First-principles data

ThNiSi2 [Cmcm] by r2SCAN → shear modulus of elasticity 83 GPa, elastic modulus 209 GPa
trigonal V4CrRu [No. 156] by r2SCAN → E_form -0.2 eV/atom
chalcopyrite CdSnP2 [I-42d], (110) surface by the study of adsorption in HSE06 (starting from r²SCAN's structures) → adsorption energy E_ads of CO calculated with the HSE06 hybrid functional -0.50 eV
CoTi7(CO3)16 [P-1], (1-10) surface by r2SCAN (remark: may be polar) → γ_surf 0.6 J/m^2
triclinic Li5Cu2Ni3O10 [No. 2], (-111)-oriented surface by r2SCAN → E_vac − E_VBM 5.4 eV
tetragonal TlAg16Al7B8O32 [No. 82] by HSE06 → computed E_gap 1.7 eV
tetragonal YAgTe2 [No. 113] by r2SCAN → magnetic moment per atom 0.0 Bohr magnetons per atom
monoclinic Mn2Sn3O8 [No. 12] by r²SCAN+U → mean atomic volume 13 Å³/atom
monoclinic Ca2ZnGe [No. 11] by r2SCAN → mean atomic volume 25 Å³/atom
tetragonal Zr8N5 [No. 115], (001)-oriented surface by RPA, on RPBE's structures → adsorption energy of CO in the random phase approximation -3.43 eV
Ca2Pt8Si [P-6m2] by r2SCAN → ρ 13.81 g/cc, decomposition energy (negative if stable) 76 meV per atom, E_coh per atom 5.65 eV/atom, DOS at the Fermi level 0.64 per eV per atom
ZrTi4TaN8 [Amm2] by r2SCAN → mean atomic volume 10 Å³/atom